Simulation summary

Crystal  Space group  Theory  Remark  Result
C1 Ge6 Si1  P3m1  GGA-PBEsol  -  calculated energy band gap 0.00 eV
Bi1 C2 Lu4 Sn1  P-6m2  GGA-PBEsol  without LO-TO splitting  ω<sub>max</sub>(Γ) 512 cm^-1
In1 La2 O6 Ti1  R-3  GGA-PBEsol  -  bulk modulus B<sub>0</sub> 159 GPa
As2 Ir2 Sr1  I4/mmm  PET-MAD-S 1.6 (machine-learned potential)  -  bulk modulus B<sub>0</sub> 89 GPa
Ag1 Ba1 Li2 Zn1  I4mm  GGA-PBEsol  -  electronic DOS in a window of about ±0.2 eV centered on the Fermi energy 0.529 states/eV per atom
CaAs2O6  P-31m  r²SCAN  -  E<sub>form</sub> -1.94 eV/atom
HgMg3S2Se2  Pmm2  HSE  -  E<sub>form</sub> -1.18 eV/atom
RuPt  Pm-3m  DFT-LDA  -  calculated energy band gap 0.00 eV